{"formula": "Mo3Cu", "sg": "Pm-3n", "xc": "HSE06", "electronic density of states near the Fermi level (within about 0.2 eV) [states/eV per atom]": 0.598}
{"formula": "AgAl4", "sg": "R-3m", "xc": "LDA", "electronic density of states near the Fermi level (within about 0.2 eV) [states/eV per atom]": 0.327}
{"formula": "La5As4Bi", "sg": "I4/mmm", "xc": "SCAN+rVV10", "electronic density of states near the Fermi level (within about 0.2 eV) [states/eV per atom]": 0.061}
{"formula": "Sc4P3S", "sg": "Cmmm", "case": "+1.6% (100) biaxial strain, out-of-plane dimension fixed", "xc": "HSE06", "electronic density of states near the Fermi level (within about 0.2 eV) [states/eV per atom]": 0.187}
{"formula": "Zr3VO", "sg": "Cmcm", "case": "alternating spin-up and spin-down (001) planes", "xc": "PBEsol", "electronic density of states near the Fermi level (within about 0.2 eV) [states/eV per atom]": 1.081, "largest atomic spin magnetic moment [μB]": 0.849, "energy relative to the solution obtained from ferromagnetic initial spins [meV per V atom]": 13.85}
{"formula": "Hg4SrAs2", "sg": "R-3m", "case": "-0.8% strain applied along the [11-20] axis", "xc": "PBEsol", "electronic density of states near the Fermi level (within about 0.2 eV) [states/eV per atom]": 0.300, "tension-positive uniaxial stress [GPa]": -0.215}
{"formula": "Mg2ZrNi4Ge", "sg": "P4/mmm", "case": "on the lattice of Mg2ZrRh4Ge", "xc": "PBEsol", "electronic density of states near the Fermi level (within about 0.2 eV) [states/eV per atom]": 0.708}
{"formula": "LaRu2Ge", "sg": "Cmcm", "xc": "vdW-DF-cx", "electronic density of states near the Fermi level (within about 0.2 eV) [states/eV per atom]": 0.688}
{"formula": "Sc2MnIr3", "sg": "P-3m1", "xc": "rVV10+SOC", "electronic density of states near the Fermi level (within about 0.2 eV) [states/eV per atom]": 0.413, "largest atomic spin magnetic moment [μB]": 3.578, "largest magnitude of the atomic orbital moment μL [μB]": 0.064}
{"formula": "ordered In0.75Al0.25As", "sg": "R-3m", "xc": "LDA", "remark": "doubtful", "electronic density of states near the Fermi level (within about 0.2 eV) [states/eV per atom]": 0.518}
{"formula": "YbNiAs", "sg": "P-62m", "case": "6 GPa", "xc": "PBEsol", "electronic density of states near the Fermi level (within about 0.2 eV) [states/eV per atom]": 0.515}
{"formula": "Mn4Co5", "sg": "I4/mmm", "xc": "PBEsol", "electronic density of states near the Fermi level (within about 0.2 eV) [states/eV per atom]": 1.378, "spin polarization ratio near the Fermi energy [%]": 19.93, "G_VRH [GPa]": 95.20, "E_VRH [GPa]": 234.5, "stiffness matrix element C11 [GPa]": 223.2, "stiffness matrix element C12 [GPa]": 112.1}
{"formula": "Ca2TiSnPN3", "sg": "Pm", "case": "(001) in-plane biaxial strain of -1.2%", "xc": "PBEsol", "electronic density of states near the Fermi level (within about 0.2 eV) [states/eV per atom]": 0.075, "strain energy [meV per atom]": 2.934, "average in-plane normal stress (+ tensile, − compressive) [GPa]": -2.507}
{"formula": "Co3Ni2Cu", "sg": "C2/m", "xc": "r2SCAN", "electronic density of states near the Fermi level (within about 0.2 eV) [states/eV per atom]": 0.820, "spin polarization ratio near the Fermi energy [%]": -65.61, "largest atomic spin magnetic moment [μB]": 1.893}
{"formula": "CoAgAl2", "sg": "Fm-3m", "case": "7.5 GPa", "xc": "LDA", "electronic density of states near the Fermi level (within about 0.2 eV) [states/eV per atom]": 0.547, "average electron speed at the Fermi level [10⁵ m/s]": 5.431}
{"formula": "rock-salt ZnTe", "sg": "Fm-3m", "xc": "PBEsol", "electronic density of states near the Fermi level (within about 0.2 eV) [states/eV per atom]": 0.505, "average electron speed at the Fermi level [10⁵ m/s]": 6.704}